formula; symmetry; system; functional; remark; result
Pt4Cu5Al; #2; Li-on-Cu substitution (next to 2 Al, 6 Cu and 4 Pt), substitution level 1/15; DFT-PBEsol; -; density of states within about 0.4 eV of the Fermi energy 0.397 states/eV per atom
C11b Cr2Al; #139; Ni-on-Al substitution, 11.1% Ni-doped; DFT-HSE06; -; density of states within about 0.4 eV of the Fermi energy 0.480 states/eV per atom
AuCoS2; P2/c; (010) surface, 13.2 Å film; DFT-r2SCAN; -; surface formation energy 0.71 J m⁻²
ScCuIn (11-20) surface; #194; 6.7-Å-thick slab; HISS; doubtful; density of states within about 0.2 eV of the Fermi energy 0.578 states/eV per atom